Computed values

crystal, system, method, remark, result
the aqueous cleavage of the Sc-O bond of ScF2(H2O)-OSc(OH)2(H2O) (a cluster model of Sc2O3) by F⁻, "3 further explicit waters, etchant at 1 mol/L, a path on which the metal first binds the new group", r²SCAN-D4/SMD//B3LYP-D4, "this method missed its lab check; the change with temperature is unreliable; the metal has fewer neighbors than in many solids, so may react far more easily than its film; the metal may hold too few waters; ωB97M-V's barriers on metals are below measured ones; forms with a further bridge, which can be much lower, were left out", "log10 of the Eyring rate per bond in s⁻¹ (80 °C, 1 mol/L of etchant) 5.7"
a-InGaZnO (In:Ga:Zn = 2:1:1), "O atom (bonded to 2 In and 1 Ga; 3.75 Å from the defect) at an O vacancy (charge 0; the missing O was bonded to 2 In and 1 Ga; nearest metals Ga at 1.6 Å, In at 1.7 Å, In at 2.2 Å, Zn at 3.8 Å and In at 3.9 Å)", LAK on r²SCAN geometries, such values missed their lab check; a learned potential made the glass, quadrupole coupling C_Q of ¹⁷O 4.66 MHz
a-Si₃N₄, "reaction Si-N + H2 → Si-H + H-N of one molecule with one Si-N bond, one bond chosen as representative, 1.74 Å long, coordination 4 N at the attacked Si and 3 Si at the leaving N, angles to the bond at that N 93° and 145°", transition-state theory on r²SCAN+rVV10, not checked against measurements; a learned potential made the glass; other bonds change too; may be several orders of magnitude too high; the attacked bond doesn't fully break; no tunnelling or back reaction, "log10 of the rate constant in s⁻¹ (once the molecule is beside the bond, 25 °C) -5.5; log10 of the rate per bond in s⁻¹ (in equilibrium with the gas at 1 bar, 25 °C) -35.8"
"MoF₆ adsorbed on the hydroxylated (0001) surface of α-Al₂O₃, with 15.3 bridging OH groups per nm²", "adsorbed without dissociation, 0.73/nm²", r²SCAN+rVV10, not checked against measurements; a bond of the surface opens, adsorption energy (negative if bound) -0.86 eV